DFT results

We ran r2SCAN meta-GGA on a (111) slab of K2PtCl6-type K2TiCl6 (22.5 Å thick film) and found that its surface energy is 0.08 J/m2.
When the (001) surface of HgP2 (P43212) (19.6 Å film) is calculated with PET-MAD-S 1.6 (machine-learned potential), the surface energy is 0.40 J/m2.
When a (001) slab of CsO4Br (I41/amd) (11.1 Å thick film) is calculated with r2SCAN meta-GGA, the surface energy is 0.11 J/m2.
When a (110) slab of FeCo4Ga5 (P4/mmm) (8.0 Å thick film) is calculated with r2SCAN meta-GGA (remark: doubtful: it includes the strain energy of another functional's geometry), the surface energy is 1.32 J/m2.
When a (110) slab of KHgTlTe (F-43m) (11.3 Å thick film) is calculated with LAK (remark: doubtful: it includes the strain energy of another functional's geometry), the surface energy is 0.15 J/m2.
When the (100) surface of TaNb6Mo2 (C2/m) (9.7 Å film) is calculated with MS1 (remark: doubtful: it includes the strain energy of another functional's geometry), the surface energy is 2.95 J/m2.
When a (010) slab of Pt5NiGeSi2 (Amm2) (5.8 Å thick film) is calculated with HSE06 hybrid DFT (remark: doubtful: it includes the strain energy of another functional's geometry), the surface energy is 1.79 J/m2.
When a (0001) slab of Ru6Pt (R-3m) (15.4 Å thick film) is calculated with SCAN+rVV10 (remark: doubtful: it includes the strain energy of another functional's geometry), the surface energy is 2.86 J/m2.